| crystal | system | functional | remark | transition-state energy referenced to the reactants at infinite separation [eV] | E(adsorbed products) − E(separated reactants) [eV] | overall reaction energy, separated reactants to separated products [eV] | desorption energy E<sub>des</sub> of the gas-phase product [eV] |
|---|---|---|---|---|---|---|---|
| clean Ru(0001) | reaction C5H9O2* + H2 → tBuCOOH + H* at a full inhibitor layer of pivalic acid (bound by tBuCOOH → C5H9O2* + ½ H2; 3.8 per nm²), A = 1.57 nm² per cell | RPBE//r²SCAN+rVV10 | r2SCAN+rVV10 missed its lab check on layers' densities and losses | 0.42 | -0.16 | -1.63 | -1.46 |